At the r²SCAN level, cubic AlIrNbLi (F$\bar{4}$3m, #216) shows a density of 9.158 g/cm³, a mean distance to the nearest neighbour of 2.658 Å, a lattice constant a of 6.139 Å and a mean distance from the Nb site to its 8 nearest neighbours of 2.658 Å.
According to MACE-MPA-0 (machine-learned potential), orthorhombic Cu$_4$Co$_4$TaTi$_3$ (Pmm2, #25) has a shear modulus (Hill average) of 53.02 GPa, a Young's modulus (Hill average) of 143.7 GPa, a Poisson's ratio (Hill average) of 0.355, a longitudinal speed of sound in a polycrystal of 5.184 km/s, a transverse speed of sound in a polycrystal of 2.456 km/s and an elastic Debye temperature of 351.5 K.
At the r²SCAN level, tetragonal Cu$_4$Co$_5$ (I4/mmm, #139) shows a density of 9.049 g/cm³, a mean distance to the nearest neighbour of 2.484 Å, a lattice constant a of 7.502 Å, a lattice constant c of 3.579 Å and a mean distance from the Cu site to its 12 nearest neighbours of 2.513 Å.
According to PBEsol, monoclinic NbFeLaBaO$_6$ (Cm, #8) has a calculated band gap of 0.00 eV.
At the PET-OMat-S (machine-learned potential) level, YAu4Ga (Cmmm) shows a lowest optical phonon at the zone centre (negative if imaginary) of -38.63 cm⁻¹.
According to HSE06, monoclinic V$_2$Sr$_2$O$_7$ (C2/m, #12) has an electron effective mass of 2.06 m_e.
At the r²SCAN level, trigonal Al$_2$Co$_8$MoTi (P3m1, #156) (remark: doubtful) shows a lowest optical phonon at the zone centre (negative if imaginary) of 55.80 cm⁻¹.
At the rVV10 level, SnS2 (P42/nmc) shows a density of 3.848 g/cm³, a mean distance to the nearest neighbour of 2.461 Å, a lattice constant a of 3.829 Å, a lattice constant c of 10.76 Å and a mean distance from the Sn site to its 4 nearest neighbours of 2.461 Å. As measured, SnS2 (berndtite (beta), P-3m1) has a density of 4.46 g/cm³.